Within optB86b-vdW, PtCuSn2 in P-3m1 is found to have a formation energy of -0.35 eV/atom.

TaWCo4 in No. 187 was studied in WC (remark: doubtful: it includes the strain energy of another functional's geometry), where its formation energy equals -0.12 eV/atom.